Calculated properties

Formula  Symmetry  System  Method  Remark  Result
wurtzite GaN  P63mc, hexagonal  vacancy–In complex (V_N–In_Ga), charge +3, atom: In with 3 N at 2.05 to 2.07 Å, part of the defect  HSE06 ΔSCF on r²SCAN geometries  such values missed their lab check, which had only other elements  In 3d core-level shift with respect to In_Ga in the 0 charge state 2.12 eV
ZB GaAs  -  O–N complex (O_As–N_As), charge 0, spin 1/2, about Cs symmetry, nucleus: N with 4 Ga at 2.03 to 2.07 Å, part of the defect, 2.07 Å from the atom with the most spin  DFT-HSE06  this charge is never the stable one  smallest-magnitude principal value of the ¹⁴N hyperfine tensor 32.2 MHz; intermediate-magnitude principal value of the ¹⁴N hyperfine tensor 32.2 MHz; A(¹⁴N) principal value (largest in magnitude) 43.4 MHz; core spin-polarisation contribution to the ¹⁴N Fermi contact term -3.37 MHz
wurtzite AlN  P63mc, hexagonal  Sb at the N position (Sb_N), net spin 2 μB at charge +2 and 1 μB at charge +1  HISS  the spin is unsure; such values missed their lab check  free-to-bound emission linewidth at 0 K (electron capture in charge state +2) 0.53 eV; photoluminescence linewidth at 0 K for recombination of a valence-band hole with the defect in charge state +1 0.50 eV
gaseous Y(OH)(OiPr)2⁺  -  doublet, cation of: hydroxodiisopropoxoyttrium  ωB97X-D3(BJ)  -  stockholder (Hirshfeld) charge on Y 1.06 e; net Hirshfeld charge of the hydroxide ligand -0.26 e; least positive Hirshfeld charge on one isopropoxo ligand -0.18 e; most positive Hirshfeld charge on one isopropoxo ligand 0.37 e; net Hirshfeld spin population at the Y site 0.01; Hirshfeld spin population on the hydroxo ligand 0.01
β-Si3N4  -  Ti–Al complex (Ti_Si–Al_Si), charge 0, spin 1/2, about C1 symmetry, nucleus: N with 3 Si at 1.74 to 1.76 Å, 2.8 Å from the atom with the most spin  r²SCAN on HSE06 geometries  -  ¹⁴N NQCC -1.19 MHz; local spin population from Voronoi analysis 0.123 electrons
α-Al2O3  R-3c  Ca on Al's site next to Hf on Al's site, charge +1, spin 1/2, about C1 symmetry, nucleus: O with 4 Al at 1.84 to 1.98 Å, 2.79 Å from the atom with the most spin  DFT-HSE06  -  isotropic hyperfine interaction with the oxygen-17 nucleus -3.47 MHz; ¹⁷O anisotropic HFCC A_aniso (A∥ = A_iso + 2A_aniso) -4.26 MHz; ¹⁷O quadrupole coupling constant 2.15 MHz; EFG asymmetry parameter η 0.69; local spin population from Voronoi analysis 0.023 electrons; Ns↑ − Ns↓ in the atom's PAW sphere 0.001 electrons
O vacancy with added 2 H near the interface of SiO2 on the polar faces of 4H-SiC (model 3)  -  0.8 Å into the amorphous SiO2 from interface 1, the Si face, (0001), of 4H-SiC against SiO2  DFT-HSE06  one site in one model; this method missed its lab check  Fermi-contact term A_iso for Si-29, atom of highest spin density, q = -1 -561.6 MHz
amorphous In-Zn oxide (In:Zn = 1:1)  -  Zn atom (bonded to 4 O; 2.99 Å from the defect) at an O vacancy (charge 0; the missing O was bonded to 2 In and 2 Zn; nearest metals Zn at 1.7 Å, In at 1.8 Å, In at 2.1 Å, Zn at 2.3 Å and Zn at 3.0 Å)  LAK on r²SCAN geometries  such values missed their lab check; a learned potential made the glass  nuclear quadrupole coupling constant C_Q of ⁶⁷Zn 27.5 MHz
aqueous cleavage of the Si-Si bond of SiH(OH)-SiH2 in the ring SiH(OH)(SiH2)5 (a cluster model of amorphous silicon) by water  -  3 further explicit waters, in pure water, direct path with no adduct  ωB97M-V/SMD//B3LYP-D4  this method missed its lab check  ΔG‡(25 °C, largest rise from reactants or any earlier minimum) 88.5 kJ mol⁻¹; log10(k_Eyring/s⁻¹) per bond at 25 °C in pure water -2.7
gas-phase dissociation Hf(NiPr2)(OMe)3⁻ → Hf(NiPr2)(OMe)2⁻ + OCH3  -  -  ωB97M-V//ωB97X-D3(BJ)  not checked against measurements; the ion is at best metastable  D(0 K) 4.17 eV
zincblende ZnS(110) surface with one H2S adsorbed per surface Zn atom and 1/3 of the molecules dissociated to SH + H  -  band of the symmetric Hf-Cl stretch of Cl bonded to Hf (mixed with the Zn-S stretch of SH bonded to Hf and Zn; one mode per cell) at the reacting site after the step S-H* + HfCl4 → S-HfCl3* + HCl, 1.2 nm² cell  rev-vdW-DF2  the product may have lower forms  average bond length for the stretching mode 2.362 Å
Rh  Fm-3m, cubic  step edge parallel to [1-12] between (110) terraces, unreconstructed, one layer high  r²SCAN+rVV10 on rescaled PBEsol geometries  this method missed its lab check; run without spin, though a magnetic state lies lower; not converged with the slab's thickness or the k-mesh  E_step per unit length (extrapolated to L → ∞ from terrace widths L = 4.4–13.1 Å) 62.1 meV/Å
amorphous In-Ga-Zn oxide (In:Ga:Zn = 1:3:6)  -  O atom (bonded to 1 In and 2 Ga; 3.53 Å from the defect) at an O vacancy holding one H (charge -1; as H on metal; the missing O was bonded to 1 In, 1 Ga and 2 Zn; nearest metals Zn at 1.9 Å, Zn at 2.0 Å, Ga at 2.0 Å, In at 2.2 Å and Zn at 2.8 Å)  DFT-r2SCAN  such values missed their lab check; a learned potential made the glass; it may ionize in a larger cell; metals trap two of the electrons, and in HSE06 such forms are almost never as stable as charge +1  ¹⁷O quadrupolar coupling constant C_Q 4.34 MHz; EFG asymmetry parameter η 0.80
RuH* → Ru* + H* on the Al,Ru-terminated (110) face of RuAl  -  -  rev-vdW-DF2  this method missed its lab check; the top lies below the separated reactants or products  forward activation barrier from the adsorbed reactant -0.01 eV
SiCl4 adsorbed on (100)-oriented CoSi with Co/Si termination after predeposition of 13.7 Si atoms/nm²  -  1.17 nm² cell  rev-vdW-DF2  -  r(Cl–Si) within the adsorbate 2.04 Å
MgZnO2 (Pmc21) with Si on 6.25% of the Zn sites (1.3×10²¹ cm⁻³)  -  ordered alloy, periodic array of neutral dopants, at the undoped r2SCAN lattice, no spin-orbit coupling  LAK on r²SCAN geometries  the same calculation in HSE06 missed its lab check  EF − EV 4.272 eV; increase in the optical absorption threshold energy 1.445 eV; optical m* for n-type carriers 0.606 m_0; bare plasma frequency ωp 2.45 eV